Calculated properties

[r2SCAN0] ferroelectric NaNO2: highest Γ-point phonon frequency including LO-TO splitting = 1505 cm⁻¹
[r2SCAN+D3] ε-Cu3Sn (Cmcm, #63): E_form = 0.02 eV/atom [measured: Cu3Sn (ε): formation enthalpy = -31 kJ/mol (298 K)]